PBE+D4+SOC gives Se (selenium) in Pm3̄m, cubic (remark: doubtful: it includes the strain energy of another functional's geometry) a relative total energy (P3121 phase taken as zero) of 101.1 meV atom⁻¹.